{"compound": "ZnHg6S2Se5", "space_group": "R3m, #160", "method": "MACE-MPA-0+D3(BJ) (machine-learned potential)", "lowest zone-center optical phonon frequency (negative if imaginary) [cm-1]": 11.74}